First-principles data

AsNbPTa [Imm2, #44] was studied in PET-MAD-S 1.6 (machine-learned potential), where its mean atomic volume equals 16.7 Å³/atom.

Within MACE-MPA-0 (machine-learned potential), RuCo3Si8 [Cmmm] is found to have a bulk modulus K of 173 GPa.

Within PET-MAD-S 1.6 (machine-learned potential), Hf2MoSi4Ti [Pmmm, #47] is found to have a formation enthalpy of -0.32 eV atom⁻¹.

Within PET-OMat-S (machine-learned potential), MnO6Sr2Ti [P4/mmm, #123] (remark: not the ground state) is found to have an arithmetic mean of the Voigt and Reuss shear moduli of 102.5 GPa, a Hill Young's modulus E_H of 249.2 GPa, a single-crystal elastic constant C11 of 269.4 GPa, a single-crystal elastic constant C12 of 79.45 GPa, a single-crystal elastic constant C13 of 81.03 GPa and a single-crystal elastic constant C33 of 297.6 GPa.

Within DFT-PBEsol, pyrite-type NiS2 [Pa-3] (-1% biaxial strain in the (001) plane) is found to have a DOS within ~0.4 eV of E_F of 0.691 states/eV per atom, a ΔE vs. the undeformed cell of 1.569 meV atom⁻¹ and a direction-averaged in-plane stress σ_ip (positive for tension) of -1.663 GPa.

Within r2SCAN+D3(BJ)-ATM, Ga3PSb2 [Imm2, #44] is found to have a mean atomic volume of 25.4 Å³/atom.

Within SevenNet-0 (machine-learned potential), AlAuSe2 [P63/mmc, #194] is found to have a mean atomic volume of 24.0 Å³/atom.

Within DFT-PBE, AlGaP2 [R3m, #160] (+2% biaxial strain in the (11-20) plane) is found to have a cell parameter a of 3.942 angstrom, a lattice constant c of 77.78 angstrom, a calculated density of 3.066 g/cm3, a mean nearest-neighbour (NN) spacing of 2.396 angstrom, a shortest P–X distance (X in the first shell) of 2.393 angstrom and a longest P bond length in the first coordination shell of 2.427 angstrom.